Formula & Space group & Case & Theory & Remark & Result \\
\hline
zinc-blende GaP & F$\bar{4}$3m, cubic & $\mathrm{Si_{P}}$, N$_{defect}$ = 1e20 cm^-3, charge state -1, free-carrier scattering omitted & r2SCAN + T-matrix and Boltzmann transport & this method missed its lab check on dopants that give free carriers; the defect's scattering is probably a little low & suppression of the phonon thermal conductivity at 300 K 13 %; 300 K thermal resistivity rise due to defects 1.5 m K/kW \\
gas-phase dissociative ionization e⁻ + GeMe3(NC4H8) → GeMe2(NC4H8) + CH3⁺ + 2 e⁻ & - & ligand: pyrrolidino & PBE0-D3(BJ)//ωB97X-D3(BJ) & not checked against measurements & thermodynamic energy threshold E$_{thr}$ at 0 K 13.18 eV \\
SOBr + Br⁻ channel of DEA to gaseous SOBr$_2$ & - & - & CCSD(T)//ωB97X-D3(BJ) & not checked against measurements & thermodynamic energy threshold E$_{thr}$ at 0 K -1.69 eV \\
Cl/Ge(001)-(2×1), Cl-covered everywhere but the reaction site & - & reaction SiH2Cl2(g) → SiHCl2* + H* (dissociative adsorption) at the two atoms of one dimer (bare Ge and bare Ge), lateral cell area of 2.56 nm² & transition-state theory on HSE06-D3(BJ)//r2SCAN+rVV10 with a ωB97M-V cluster correction & r2SCAN+rVV10 missed its lab check on barriers & log10 of the reaction rate per free site in s⁻¹ from the gas at 1 Torr and 300 °C -1.6; log10 of the reaction rate per free site in s⁻¹ from the gas at 1 Torr and 400 °C -1.2; log10 of the reaction rate per free site in s⁻¹ from the gas at 1 Torr and 500 °C -0.9; log10 k (s⁻¹) for barrier crossing from the adsorbed state, 300 °C 2.8; log10 k (s⁻¹) for barrier crossing from the adsorbed state, 400 °C 4.2; log10 k (s⁻¹) for barrier crossing from the adsorbed state, 500 °C 5.2 \\
Ir & Fm$\bar{3}$m, cubic & $\mathrm{Fe_{Ir}}$ & r²SCAN & - & relaxation volume V$_{rel}$ calculated with a supercell of 216 lattice sites -1.6 Å^3; shortest defect–Ir distance 2.70 Å; Bader charge of the Fe defect atom 0.89 e; Fe defect site moment along the supercell's total magnetic moment 3.17 μ_B \\
bixbyite In$_2$O$_3$ & - & As interstitial migration, path: the lowest for long-range travel, charge +3 & r²SCAN & a rival form or path lies close; not checked against measurements & volume of migration, defined as +∂E$_m$/∂p 4.0 Å^3; strain derivative of the migration barrier for biaxial strain in the (001) plane (tensile positive), minimum over orientations -58 meV/%; strain derivative of the migration barrier for biaxial strain in the (001) plane (tensile positive), maximum over orientations -25 meV/%; smallest signed change in migration barrier per unit tensile strain over all orientations, uniaxial stress along [110] -66 meV/%; largest (most positive) strain coefficient of the migration energy among orientations, under uniaxial tension along [110] 49 meV/% \\
amorphous InGaZnO$_4$ (a-InGaZnO$_4$) & - & O atom (of those within 4 Å) whose 1s level changes most at an O vacancy (charge 0) & HSE06 on r2SCAN geometries & such values missed their lab check; a learned potential made the glass; some sites may ionize in a larger cell; some sites include a lasting rearrangement of the glass & size of the quadrupole coupling C_Q of ¹⁷O (mean over the 5 sites where it's bonded to 1 In, 1 Ga and 2 Zn) 2.57 MHz; mean magnitude of the ¹⁷O quadrupolar coupling constant C_Q over the 4 sites coordinated by 1 In and 3 Zn 2.78 MHz \\
Pb_Pd in a-Pd$_{78}$Cu$_6$Si$_{16}$ & - & average over sites & PBEsol on r2SCAN geometries & not checked against measurements; a learned potential made the glass; only 2 sites gave a value; sites were chosen for an easy hop of the host's atom & binding energy of the solute–V_Pd pair at neighbouring sites (positive = bound) 0.28 eV; migration barrier into a neighboring Pd vacancy 0.55 eV \\
surface reaction NH$_2$_ads → NH_ads + H_ads on single-crystal Ni(111) & - & - & optB88-vdW//rev-vdW-DF2 & not checked against measurements & reaction energy for separately adsorbed reactants and products -0.32 eV \\
bismuth-doped SiGe (F-43m) with a dopant concentration of 2.2×10²⁰ atoms/cm³ (0.926% of the silicon replaced) & - & periodically doped ordered alloy, neutral impurities, r2SCAN cell parameters from before doping, excluding SOC & LAK on r2SCAN geometries & not checked against measurements & L-valley energy relative to the conduction band minimum in the undoped host 0.451 eV; change from undoped to doped in the band-edge-referenced energy of the L conduction valley 0.016 eV \\
aqueous oxidation of the Si-Si bond of SiH3-SiH3 (a cluster model of silicon) by H2O2 with NH3 & - & 3 further explicit waters, etchant at 1 mol/L, its parts already together, an alternative to the lowest path found, multistep oxidation & r2SCAN-D4/SMD//B3LYP-D4 & this method missed its lab check & ΔG‡ at 25 °C (maximum rise in G from the reactants or any prior minimum) 56.5 kJ mol⁻¹ \\
gaseous Mo(tBu)F4 & - & name: (tert-butyl)tetrafluoromolybdenum & ωB97M-V//ωB97X-D3(BJ) & not checked against measurements & adiabatic ionisation energy (cation relaxes to weakly associated fragments) 7.87 eV \\
gas-phase reaction SbCl3(NH2Me) → SbCl3 + MeNH2 & - & - & a collision-limit estimate on CCSD(T)//PBE0-D3(BJ) & not checked against measurements & upper bound on log10(k∞/s⁻¹) at 200 °C 12.0; upper bound on log10(k∞/s⁻¹) at 300 °C 13.0 \\
Al(C$_2$H$_5$)$_2$(acac) adsorbed on the Al/Rh-terminated (110) surface of RhAl & - & acac: acetylacetonate & r2SCAN+rVV10//rev-vdW-DF2 & the same calculation in rev-vdW-DF2 missed its lab check & adsorption energy, with more negative values meaning stronger binding -1.99 eV; energy of formation from Al(s), CH$_4$(g), H$_2$O(g) and H$_2$(g) 5.16 eV \\
the gas-phase reaction Pt(iPr-amd)2 → Pt(iPr-amd) + iPr-amd & - & iPr-amd: N,N'-diisopropylacetamidinato & a collision-limit estimate on PBE0-D3(BJ) & not checked against measurements & upper bound on log10(k∞/s⁻¹) at 200 °C -26.2; upper bound on log10(k∞/s⁻¹) at 300 °C -17.7; upper bound on log10(k∞/s⁻¹) at 400 °C -11.8 \\
Pt(MeCp)Me3 adsorbed on bare Si(100), with buckled dimers (p(2×2)) & - & non-dissociative adsorption, θ = 0.85 nm⁻² & r2SCAN+rVV10 & this method missed its lab check; partly dissociated, with a bond stretched by over 18%; at best metastable, as a reacted form is lower in r2SCAN+rVV10 & E$_{ad}$ (negative values indicate attraction to the surface) -1.81 eV \\
NiCl$_2$(10$\bar{1}$4) & - & reaction NiI2* → Ni vacancy + NiI2(g) at a top Ni atom (originally bonded to 5 Cl), A = 1.44 nm² per surface cell & ωB97M-V//r2SCAN+rVV10 & not checked against measurements & ΔE$_{des}$ of the etch product 3.29 eV \\
inward diffusion of H at the Ru(0001) surface & - & 1.7 H atoms/nm², from its most stable site up to 2.15 Å deep to that 2.15 to 4.3 Å deep, no tunneling & r2SCAN+rVV10 + harmonic transition-state theory on rescaled rev-vdW-DF2 geometries and vibrations & - & decimal logarithm of the rate constant k in reciprocal seconds at 200 °C 5.7; decimal logarithm of the rate constant k in reciprocal seconds at 300 °C 7.0; decimal logarithm of the rate constant k in reciprocal seconds at 400 °C 7.9 \\
amorphous mixed oxide of indium, gallium and zinc in the atomic proportions 5:1:6 & - & O atom (bonded to 3 In and 1 Zn; 3.18 Å from the defect) at an O vacancy holding two H (charge +2; as one H on metal and a hydroxyl; the missing O was bonded to 1 In and 3 Zn; nearest metals Zn at 1.8 Å, In at 2.0 Å, Zn at 2.4 Å, Zn at 2.4 Å and In at 3.6 Å) & LAK on r2SCAN geometries & such values missed their lab check; a learned potential made the glass; includes a lasting rearrangement of the glass & electric quadrupole coupling constant C_Q of the O-17 nucleus 2.22 MHz \\
gaseous In(CF3)3 & - & name: tris(trifluoromethyl)indium & ωB97M-V without VV10//ωB97X-D3(BJ) & - & net dipole moment 0.09 D \\
isolated neutral Zn–Hf atom pair & - & lowest-lying electronic state obtained & scalar-relativistic r2SCAN & - & HOMO eigenvalue at an interatomic distance of 2.4 Å -4.34 eV; HOMO eigenvalue at an interatomic distance of 2.6 Å -4.20 eV \\
clean Si$_{0.5}$Ge$_{0.5}$(001)-(2×1) with a$_{in}$-plane = a_Si (ε = −2.0%) & - & reaction AsH3(g) → AsH2* + H* (dissociative adsorption; AsH2 goes to the Ge atom and H to the Si atom) at the two atoms of one dimer (bare Si and bare Ge), lateral cell area of 2.36 nm² & rev-vdW-DF2//r2SCAN+rVV10 & not checked against measurements; one random arrangement of the alloy & energy of the product relative to the separated reactants -1.90 eV \\
Mo & Im$\bar{3}$m, cubic & free-standing (110) nanofilm (thickness 1.12 nm), 5 ML thick & PBEsol on rescaled r2SCAN geometries & not checked against measurements & excess energy with respect to bulk at 0 K 0.543 eV atom⁻¹; energy relative to bulk, normalised to the nominal surface area (T = 0 K) 3.14 J m⁻² \\
electron-impact cracking of WSF gas to WF⁺ + S + 2e⁻ & - & - & CCSD(T)//ωB97X-D3(BJ) & not checked against measurements & thermodynamic energy threshold E$_{thr}$ at 0 K 13.69 eV \\